At the DFT (PBE) level, intermetallic Pt3Au2Cu (100) [C2/m] (8.6-Å-thick slab) (remark: doubtful) shows a density of states within about 0.2 eV of the Fermi level of 0.708 states/eV per atom.

At the DFT (PBE) level, a neutral As vacancy defect in SrNi2As2 (strontium nickel arsenide) [I4/mmm] (biaxially strained by +3% in the (001) plane (ordered-cell indices), supercell of 25 atoms) shows a mean outward shift of the defect site's first shell of neighbours of 0.591 Å and a largest shift of a host atom of 0.599 Å.

According to r2SCAN meta-GGA, ordered Si0.75Ge0.25 [P-4m2] has a bulk modulus of 91 GPa.

According to r2SCAN meta-GGA, a S-on-N substitution in GaN (gallium nitride) (on 1 of 18 sublattice sites) (remark: doubtful: it includes the strain energy of another functional's geometry) has a substitution energy of 2.37 eV.

According to r²SCAN+rVV10, a vanadium-on-Cr substitution in CrWCN [Pmm2] (doped with 12.5% vanadium) has a density of states within about 0.4 eV of the Fermi level of 0.372 states/eV per atom.

At the PBE+D3(BJ)+U level, Li4Zn3CdAs4 (lithium zinc cadmium arsenide) [P-43m] shows a mean electron effective mass of 0.09 electron masses.

According to DFT (PBE), Hg2ZnS2Se (11-20) [P3m1] (6.2-Å-thick slab) has an ionization potential of 5.68 eV.

At the DFT (PBEsol) level, InGaNSb (11-20) [P3m1] (7.7-Å-thick slab) shows an ionization potential of 4.55 eV.